SnO (tin monoxide), atomically thin sheet
functional: DFT (r2SCAN)
ionization energy: 5.79 eV

In2Sb2S3Te3, sheet
functional: AM05
remark: doubtful
ionization energy: 4.89 eV

Bi₂S₃ (bismuth sulfide), atomically thin sheet
functional: SCAN
ionization energy: 6.64 eV

PbSO4, sheet, on the lattice of SnSO4
functional: PW91
ionization energy: 7.50 eV

GeBi2Se2Te2, sheet
functional: HSE06@PBE
remark: doubtful
ionization energy: 4.99 eV

AlN (aluminum nitride), atomically thin sheet, -1.6% uniaxial strain along a shortest lattice vector
functional: DFT (PBEsol)
ionization energy: 5.42 eV

GeSe (germanium selenide), atomically thin sheet, +2% biaxial strain in its plane
functional: DFT (PBEsol)
ionization energy: 4.60 eV

Ag1 Bi1 P2 S6, atomically thin sheet, on the lattice of AgP2BiSe6
functional: HSE06+D3(BJ)
remark: doubtful: a control may not isolate what it is meant to, or may not be quite as described
ionization energy: 7.18 eV

MoWS4, sheet, +6% biaxial strain in its plane
functional: DFT (PBE)
ionization energy: 5.56 eV

CdSe (cadmium selenide), atomically thin sheet
functional: hybrid DFT (HSE06)
ionization energy: 5.62 eV

Sb2SeTe2, sheet, -0.5% uniaxial strain along a shortest lattice vector
functional: DFT (PBEsol)
remark: doubtful
ionization energy: 5.45 eV

TiSnF8, sheet
functional: LAK
ionization energy: 11.28 eV

InI, sheet, +1% uniaxial strain in its plane, at right angles to a shortest lattice vector
functional: hybrid DFT (HSE06)
ionization energy: 5.27 eV

B2 N1 P1, atomically thin sheet, +1.6% uniaxial strain along a shortest lattice vector, other dimensions held
functional: DFT (PBEsol)
ionization energy: 5.14 eV

BiCl3, sheet, +1.2% biaxial strain in its plane
functional: HSE06@PBE
ionization energy: 8.32 eV

BiSbSe3, sheet
functional: DFT (PBE)
ionization energy: 5.70 eV

Sn1 Te2 Zn1, atomically thin sheet, +1.5% biaxial strain in its plane
functional: DFT (PBEsol)
remark: doubtful
ionization energy: 5.72 eV

Bi1 Sb1 Te3, atomically thin sheet, -3% biaxial strain in its plane
functional: PBE+D3(BJ)
ionization energy: 4.78 eV

Br1 N1 Zn2, atomically thin sheet, +1% biaxial strain in its plane
functional: DFT (LDA)
ionization energy: 4.25 eV

AlI3, sheet
functional: DFT (PBEsol)
ionization energy: 6.20 eV

Cd1 Cl4 Zn1, atomically thin sheet
functional: DFT (PBE)
ionization energy: 7.89 eV

Cl4 Hg1 Mg1, atomically thin sheet
functional: hybrid DFT (HSE06)
ionization energy: 8.45 eV

Bi5SbSeTe8, sheet, +1.5% uniaxial strain along a shortest lattice vector, other dimensions held
functional: DFT (PBEsol)
ionization energy: 5.32 eV

AlS (aluminum monosulfide), atomically thin sheet, on the lattice of AlSe
functional: LAK
ionization energy: 5.58 eV

Hg1 S1 Se2 V1, atomically thin sheet, on the lattice of HgPSe2S
functional: DFT (r2SCAN)
ionization energy: 5.58 eV

GeBiSbTe4, sheet
functional: PBE0@PBE
remark: doubtful
ionization energy: 5.07 eV

Mo3 Se8 W1, atomically thin sheet
functional: DFT (r2SCAN)
ionization energy: 5.32 eV

In1 Sb1 Te3, atomically thin sheet, -1.5% biaxial strain in its plane
functional: DFT (PBE)
remark: doubtful
ionization energy: 4.67 eV

Bi3SbTe6, sheet, -1.2% uniaxial strain along a shortest lattice vector
functional: HSE06@PBE
ionization energy: 5.47 eV

Pb2SSe, sheet
functional: LAK
remark: doubtful
ionization energy: 4.34 eV

S1 Se1 W1, atomically thin sheet, +0.75% biaxial strain in its plane
functional: DFT (PBE)
remark: doubtful
ionization energy: 5.79 eV

Hf1 S4 Zr1, atomically thin sheet, +1% biaxial strain in its plane
functional: DFT (LDA)
ionization energy: 6.55 eV